r2SCAN + T-matrix and Boltzmann transport predicts that W on B's site in zinc-blende BP [F-43m] (charge -1, no free-carrier scattering, 1e20 defects/cm³) (remark: this method missed its lab check on dopants that give free carriers) has an avg. phonon-defect scattering rate (ΔM only, f = 1.5 THz) of 1.5 ns⁻¹, an avg. phonon-defect scattering rate (ΔM only, f = 2 THz) of 6.7 ns⁻¹, an avg. phonon-defect scattering rate (ΔM only, f = 3 THz) of 150 ns⁻¹, an avg. phonon-defect scattering rate (ΔM only, f = 4 THz) of 660 ns⁻¹, an avg. phonon-defect scattering rate (ΔM only, f = 6 THz) of 78 ns⁻¹ and an avg. phonon-defect scattering rate (ΔM only, f = 8 THz) of 69 ns⁻¹. HSE06 on r2SCAN geometries gives an O atom (bonded to 1 In, 1 Ga and 2 Zn at 1.88 to 2.53 Å) in amorphous In-Ga-Zn oxide (In:Ga:Zn = 5:1:6) (defect-free, quenched sample 3) (remark: such values missed their lab check; a learned potential made the glass) a ¹⁷O C_Q of 3.38 MHz. BEEF-vdW on rev-vdW-DF2 geometries gives an ordered monolayer of the thiol C11H24OS (R-SH → RS* + H*, R = 11-hydroxyundecyl, H* on a surface anion) on unmodified HfO$_2$(001) in the monoclinic phase (molecular coverage 2.53 nm⁻², 2 per periodic cell) (remark: this kind of calculation missed its lab check; such changes were mostly too negative; includes a rearrangement of the surface) a Φ$_{coated}$ − Φ$_{uncoated}$ (step in E$_{vac}$ at zero band bending) of -1.04 eV. optB88-vdW//rev-vdW-DF2 predicts that scission of CH$_2$CHCH* into CHCHCH* and H* on the (011) face of IrSi terminated by Si (axes b < a < c) (remark: the same calculation in rev-vdW-DF2 missed its lab check) has an activation barrier relative to the adsorbed reactant of 0.81 eV. HSE06-D3(BJ)//r2SCAN+rVV10 predicts that a full inhibitor layer of benzenethiol (bound by PhSH + NH2* → C6H5S* + NH3) on a-Si$_3$N$_4$ with 4.3 NH$_2$/nm² and 4.3 NH/nm² (inhibitor coverage 3.4 nm⁻² (molecules), 1.16 nm² cell) (remark: r2SCAN+rVV10 missed its lab check on layers' densities and losses; one patch of a glass that a learned potential made; the slab has a lower form; this layer may not form) has an average ΔE of reaction per molecule of -0.47 eV and an adsorption reaction energy of the weakest-bound molecule in the layer (negative = exothermic) of -0.22 eV. scalar-relativistic PBE0 gives the isolated neutral Zr–Ru diatomic system (pair energy minus the sum of the isolated-atom energies, lowest state found) (remark: not checked against measurements) an interaction energy ΔE$_{int}$ at 0.7 Å of 857.7 eV, an interaction energy ΔE$_{int}$ at 0.8 Å of 513.6 eV, an interaction energy ΔE$_{int}$ at 0.9 Å of 302.1 eV, an interaction energy ΔE$_{int}$ at 1 Å of 177.3 eV, an interaction energy ΔE$_{int}$ at 1.1 Å of 103.9 eV and an interaction energy ΔE$_{int}$ at 1.2 Å of 59.92 eV. ωB97M(2)//PBE0-D3(BJ) gives the gas-phase reaction AsH2(SiMe3) → AsH2 + SiMe3 a bond dissociation enthalpy at 298 K of 294.4 kJ/mol. DFT (r2SCAN) gives an In atom (bonded to 4 O; to 5 O without the defect; 2.51 Å from the defect) at an O vacancy holding one H (charge +1; as H on metal; the missing O was bonded to 4 In; nearest metals In at 2.2 Å, In at 2.3 Å, In at 2.4 Å, In at 2.5 Å and In at 3.7 Å) in a-In-Ga-O (cation ratio In:Ga = 1:1) (remark: such values missed their lab check, which had only other elements; a learned potential made the glass) a quadrupole coupling constant C_Q of ¹¹⁵In of 371 MHz and an electric field gradient asymmetry parameter of 0.47. DFT (r2SCAN) predicts that Si [Fd-3m] (in compression along [110], other stresses relaxed) has a Young's modulus E in the linear elastic regime of 175 GPa. r2SCAN+rVV10 gives the band of the Si-H stretch of SiH bonded to three C (3 modes per cell) at the reacting site after the step Si-H* + SiMe3(NMe2) → Si-SiMe3* + HNMe2 on 4H-SiC(0001), with one H on each top Si atom (1.0 nm² cell) (remark: the product may have lower forms) a ⟨d⟩ of the stretching bonds of 1.475 Å and a Cartesian harmonic force constant k coupling the two atoms along their bond of 17.0 eV/Å². r2SCAN+rVV10//rev-vdW-DF2 predicts that NH$_2$NH* dissociation into NH$_2$* and NH* on Rh(111) (remark: the same calculation in rev-vdW-DF2 missed its lab check; the slab's lower magnetic state isn't used) has an activation barrier relative to the adsorbed reactant of 0.79 eV. RPBE//rev-vdW-DF2 predicts that the reaction Zn(C2H5)Cl* → Zn(C2H5)* + Cl* on W(110) (remark: no saddle, as the path falls straight to the products; a reactant or product has no intact minimum) has an apparent barrier along the proposed path, referenced to the gas-phase reactant of -0.55 eV. DFT-LDA gives Ca and Zr co-doped wurtzite AlN (8.33% and 8.33% of cation sites, respectively) ((0001) epitaxial film, 0% biaxial strain, alloy modeled by one Al$_{40}$Ca$_4$Zr$_4$N$_{48}$ SQS) (remark: the same calculation in r2SCAN+rVV10 missed its lab check) an ε$_∞$ perpendicular to c of 5.04 and an ion-clamped dielectric constant parallel to c of 5.29. HSE06 (partly with r2SCAN force constants) + T-matrix and Boltzmann transport gives Ru on Al's site in alpha-Al2O3 [R-3c] (charge -1, no free-carrier scattering, 1e20 defects/cm³) (remark: the same calculation in r2SCAN missed its lab check on dopants that give free carriers; the defect's scattering is probably a little low) an average defect scattering rate of 2 THz phonons from the force-constant difference alone of 0.40 ns⁻¹, an average defect scattering rate of 3 THz phonons from the force-constant difference alone of 2.1 ns⁻¹, an average defect scattering rate of 4 THz phonons from the force-constant difference alone of 7.2 ns⁻¹, an average defect scattering rate of 6 THz phonons from the force-constant difference alone of 42 ns⁻¹, an average defect scattering rate of 8 THz phonons from the force-constant difference alone of 69 ns⁻¹ and an average defect scattering rate of 12 THz phonons from the force-constant difference alone of 120 ns⁻¹. PBEsol ΔSCF on r2SCAN+rVV10 geometries predicts that a surface Si atom (bonded to 3 Co, and to C of the adsorbate; 0.2 Å above the adsorbate-free surface's top heavy atom) beside intact adsorbed CF on bare CoSi2(111), ending in a Si-Co-Si trilayer (coverage 0.91 per nm²) (remark: its lab check passed, but had no case like this; at best metastable, as a reacted form is lower; a bond of the surface opens) has a Si 2p3/2 binding energy (referenced to the Fermi level, calibrated to one measured line) of 99.33 eV and a binding energy offset of the silicon 2p3/2 photoemission peak from the substrate's own peak of -0.25 eV. HSE06 ΔSCF on r2SCAN geometries predicts that an O atom (of a hydroxyl; neighbours In at 2.32 Å (which has 6 O), In at 2.34 Å (6 O), In at 2.36 Å (6 O); H at 0.972 Å; 0.97 Å from the defect) at interstitial H (charge +1; as a hydroxyl; nearest metals In at 2.6 Å, In at 2.6 Å, In at 2.7 Å, In at 3.1 Å and In at 3.3 Å) in amorphous mixed oxide of indium, gallium and zinc in the atomic proportions 3:1:2 (remark: a learned potential made the glass; without the cell's charged background, about 0.2 eV higher per unit of positive charge) has an O 1s core-level binding energy shift relative to the O average in the defect-free film of 1.89 eV.